crystal  symmetry  case  theory  Co displacement from the ideal lattice site [Å]
ZnInGaO4  R3m  Co on Zn's site, ordered model, charge +1, 4 unpaired electrons  DFT (r2SCAN)  0.10